We ran r²SCAN-L on La substituting for Ba in cubic perovskite BaMoO3 (space group Pm-3m) (1 in 8) and found that its N(E) within ~0.4 eV of EF is 0.431 states/eV per atom.